{"formula": "Rh3Cu5", "sg": "R-3m", "case": "neutral Rh-on-Cu antisite (site 3 of 3), 32-atom cell", "xc": "r2SCAN+SOC", "average DOS within approximately ±0.4 eV of the Fermi level [states/eV per atom]": 0.962}
{"formula": "ordered LaAs0.5Sb0.5", "sg": "R-3m", "case": "P replacing As, on 1 of 7 sublattice sites", "xc": "GGA-PBEsol", "remark": "doubtful: the average over energy may be far from the value at the Fermi level itself, and can even change the other way", "average DOS within approximately ±0.4 eV of the Fermi level [states/eV per atom]": 0.217}
{"formula": "MgSc2MnO6", "sg": "R-3", "case": "Na substituting for Mg, 1 in 4", "xc": "r2SCAN+rVV10", "net spin magnetic moment per cell [μ_B]": 11, "largest atomic spin magnetic moment [μ_B]": 2.601}
{"formula": "AuCu8", "sg": "I4/mmm", "case": "(1 0 1) facet, slab thickness = 9.9 Å", "xc": "MS-B86bl", "average DOS within approximately ±0.2 eV of the Fermi level [states/eV per atom]": 0.332}